Computed values

ZrWSn2S8 [C2/m], [010], [001] shear strain component = +2.25% / DFT-LDA / density of states within about 0.4 eV of the Fermi energy 0.381 states/eV per atom / energy difference ΔE with respect to the unstrained lattice 0.585 meV atom⁻¹ / shear stress τ 0.377 GPa
In3Al3N4As2 [P3m1], (0001) plane strained biaxially by -0.75% / LAK / density of states within about 0.4 eV of the Fermi energy 0.047 states/eV per atom
TiMo2TaTe8 [Pmm2] / rVV10 / density of states within about 0.4 eV of the Fermi energy 0.650 states/eV per atom
AgCu5Sn2 [Pm], +3% biaxial strain in the (100) plane, other dimensions held / GGA-PBEsol / density of states within about 0.4 eV of the Fermi energy 0.270 states/eV per atom / energy difference ΔE with respect to the unstrained lattice 19.54 meV atom⁻¹ / average in-plane stress (tensile positive) 6.875 GPa
ZrNb5N6 [P-6m2] / GGA-PBEsol / density of states within about 0.4 eV of the Fermi energy 0.253 states/eV per atom
Ir4Ni4Ge3Si5 [Pm], [100], [001] shear strain component = +3.6% / r²SCAN / density of states within about 0.4 eV of the Fermi energy 0.310 states/eV per atom
Ga3P2Sb [P2/m], at the lattice parameters of Ga3As2Sb / DFT-LDA / density of states within about 0.4 eV of the Fermi energy 0.509 states/eV per atom
Nb2SSe3 [P-6m2] / PBE+D3(BJ) (remark: doubtful) / density of states within about 0.4 eV of the Fermi energy 0.713 states/eV per atom
ScOs2 [P63/mmc], +1.5% uniaxial strain along [1-100] / r²SCAN / density of states within about 0.4 eV of the Fermi energy 0.852 states/eV per atom
TaWMo2N4 [P3m1], +0.5% uniaxial strain parallel to [0001] / GGA-PBEsol / density of states within about 0.4 eV of the Fermi energy 0.412 states/eV per atom / energy difference ΔE with respect to the unstrained lattice 0.555 meV atom⁻¹ / uniaxial stress (tension positive) 3.689 GPa
HfSi5C3Ge3 [Pm] / DFT-LDA / density of states within about 0.4 eV of the Fermi energy 0.306 states/eV per atom
GaTaC2 [P3m1] / revPBE / density of states within about 0.4 eV of the Fermi energy 0.279 states/eV per atom